Computed values

Compound & Symmetry & Functional & Result \\
\hline
In$_{2}$ZnAg$_{2}$S$_{5}$ & No. 8 & GGA-PBEsol & E$_{f}$ -0.50 eV atom⁻¹ \\
AgCu3Sn3 & I4mm & HSE12s & calculated energy gap 0.00 eV \\